Q: What does r2SCAN with HSE06's shift give for glassy Se36Ge35Te29 (remark: a learned potential made the glass; this method failed a lab check: Tauc gap, between like materials)?
A: The calculated optical band gap (Tauc) is 0.915 eV.

Q: What does r2SCAN with HSE06's shift give for glassy SiO2–K2O–P2O5 (81 mol% SiO2, 13.1 mol% K2O, 6 mol% P2O5) (remark: a learned potential made the glass)?
A: The calculated optical band gap (Tauc) is 6.620 eV and the index of refraction (n) for 633 nm light is 1.467.

Task: estimate the r2SCAN with HSE06's shift result for glassy Si0.42B0.31Y0.27O0.72N0.66 (remark: a learned potential made the glass).
Answer: calculated optical band gap (Tauc) 4.432 eV and index of refraction (n) for 633 nm light 1.891

Task: estimate the r2SCAN with HSE06's shift result for amorphous Al57B43 oxide (remark: a learned potential made the glass).
Answer: calculated optical band gap (Tauc) 6.610 eV and index of refraction (n) for 633 nm light 1.597

Q: What does r2SCAN with HSE06's shift give for glassy ZrO2-Nb2O5 (molar ratio 88.3:11.7) (remark: a learned potential made the glass)?
A: The calculated optical band gap (Tauc) is 4.522 eV and the index of refraction (n) for 633 nm light is 2.221.

Q: What does r2SCAN with HSE06's shift give for glassy Al2O3–Nb2O5–TeO2 (25.2 mol% Al2O3, 7.3 mol% Nb2O5, 67.5 mol% TeO2) (remark: a learned potential made the glass)?
A: The calculated optical band gap (Tauc) is 3.808 eV and the index of refraction (n) for 633 nm light is 1.999.

Q: What does r2SCAN with HSE06's shift give for amorphous Hf43Al32Ti25 oxide (remark: a learned potential made the glass)?
A: The calculated optical band gap (Tauc) is 4.323 eV and the index of refraction (n) for 633 nm light is 2.080.

Task: estimate the r2SCAN with HSE06's shift result for glassy Ta2O5–TiO2–HfO2 (33.3 mol% Ta2O5, 34.7 mol% TiO2, 32 mol% HfO2) (remark: a learned potential made the glass).
Answer: calculated optical band gap (Tauc) 4.360 eV and index of refraction (n) for 633 nm light 2.194

Q: What does r2SCAN with HSE06's shift give for glassy Al0.68Mg0.32O1.03N0.21 (remark: a learned potential made the glass)?
A: The calculated optical band gap (Tauc) is 4.321 eV and the index of refraction (n) for 633 nm light is 1.729.

Task: estimate the r2SCAN with HSE06's shift result for amorphous Ge39Te39Se22 (remark: a learned potential made the glass; this method failed a lab check: Tauc gap, between like materials).
Answer: calculated optical band gap (Tauc) 0.621 eV

Task: estimate the r2SCAN with HSE06's shift result for glassy Al2O3–SiO2–TiO2 (37.9 mol% Al2O3, 51 mol% SiO2, 11 mol% TiO2) (remark: a learned potential made the glass).
Answer: calculated optical band gap (Tauc) 4.386 eV and index of refraction (n) for 633 nm light 1.653

Q: What does r2SCAN with HSE06's shift give for glassy HfO2–La2O3–Al2O3 (64.9 mol% HfO2, 25.7 mol% La2O3, 9.5 mol% Al2O3) (remark: a learned potential made the glass)?
A: The calculated optical band gap (Tauc) is 5.507 eV and the index of refraction (n) for 633 nm light is 2.015.

Task: estimate the r2SCAN with HSE06's shift result for amorphous Ge25As20In14Se41 (remark: a learned potential made the glass; this method failed a lab check: Tauc gap, between like materials).
Answer: calculated optical band gap (Tauc) 0.841 eV

Q: What does r2SCAN with HSE06's shift give for glassy Al0.64Si0.36O0.72N0.64 (remark: a learned potential made the glass)?
A: The calculated optical band gap (Tauc) is 4.959 eV and the index of refraction (n) for 633 nm light is 1.844.

Q: What does r2SCAN with HSE06's shift give for glassy Hf0.71La0.23Al0.06O1.01N0.57 (remark: a learned potential made the glass)?
A: The calculated optical band gap (Tauc) is 3.586 eV and the index of refraction (n) for 633 nm light is 2.311.

Task: estimate the r2SCAN with HSE06's shift result for glassy Se43As27Ge15Te15 (remark: a learned potential made the glass; this method failed a lab check: Tauc gap, between like materials).
Answer: calculated optical band gap (Tauc) 1.211 eV